DFT (PBE) run on tetragonal ordered SrZr0.5Ti0.5O3 [P4/mmm, no. 123] finished: shear modulus (VRH average) = 96.62 GPa, VRH Young's modulus = 240.8 GPa, C11 = 309.9 GPa, C12 = 82.25 GPa, C13 = 81.23 GPa
PET-OMat-S (machine-learned potential) run on rhombohedral CdMnC2O6 [R-3, no. 148], lattice parameters set to MnFeC2O6 values finished: shear modulus (VRH average) = 44.64 GPa, VRH Young's modulus = 121.0 GPa, C11 = 243.8 GPa, C12 = 124.4 GPa, C13 = 111.3 GPa, C33 = 140.4 GPa
PET-OMat-S (machine-learned potential) run on orthorhombic ordered In0.6Ga0.4Sb0.8As0.2 [Imm2, no. 44] finished: shear modulus (VRH average) = 21.58 GPa, VRH Young's modulus = 54.99 GPa, VRH Poisson's ratio = 0.274, estimated Vickers hardness (empirical correlation) = 3.258 GPa, longitudinal acoustic velocity (polycrystalline average) = 3.602 km s⁻¹, speed of sound (shear waves, polycrystal) = 2.009 km s⁻¹
PET-MAD-S 1.6 (machine-learned potential) run on orthorhombic AlGaCu [Fmmm, no. 69] finished: shear modulus (VRH average) = 26.66 GPa, VRH Young's modulus = 73.79 GPa